| Crystal | System | Functional | Result |
|---|---|---|---|
| gaseous B(OH)3⁺ | doublet, cation of: trihydroxyborane | ωB97X-D3(BJ) | minimum B–O distance between central atom and ligand 1.301 Å; maximum B–O distance (central atom to ligand) 1.414 Å; smallest ∠(O–B–O) 99 degrees; maximum bond angle θ(O-B-O) 134 degrees |
| gaseous BO(OH) | name: hydroxooxoboron | ωB97X-D3(BJ) | minimum B–O distance between central atom and ligand 1.213 Å; maximum B–O distance (central atom to ligand) 1.328 Å; θ_O-B-O 178 degrees |